Simulation summary

compound & case & theory & remark & energy of the highest filled state with respect to the polar Pca2_1 phase's, with the anions as the alignment reference [eV] & conduction-band offset relative to the polar Pca21 phase (anion-aligned) [eV] \\
\hline
monoclinic (P21/c) Hf0.5Zr0.5O2 with Pr on 6.25% of the cation sites and compensating vacancies on 1.56% of the O sites & stress-free, one quasi-random Hf15Zr15Pr2O63 cell & HSE06 on r²SCAN+rVV10 geometries & not checked against measurements; 4f levels left out & 0.01 & 0.24 \\
yttrium and vanadium co-doped HfO2, antipolar orthorhombic phase (Pbca), at 9.38% and 9.38% of cation sites, respectively & cell and ions relaxed to zero stress, single Hf26Y3V3O64 SQS cell & HSE06 on r²SCAN+rVV10 geometries & not checked against measurements & 0.03 & -0.35 \\
S-for-anion substituted P42/nmc HfO2, 6.25% of the anion sites & Hf32O60S4 periodic cell, no epitaxial constraint, relaxed lattice & HSE06 on r²SCAN+rVV10 geometries & not checked against measurements; the tetragonal cell is distorted, and is tetragonal only on average & -0.55 & -0.12 \\
orthorhombic antipolar Hf0.5Zr0.5O2 (space group No. 61, Pbca) containing lithium on 6.25% of its cation sites and charge-balancing oxygen vacancies on 4.69% of its O sites & cell and ions relaxed to zero stress, single Hf15Zr15Li2O61 SQS cell & HSE06 on r²SCAN+rVV10 geometries & not checked against measurements; the polar phase is strongly distorted & -0.10 & -0.23 \\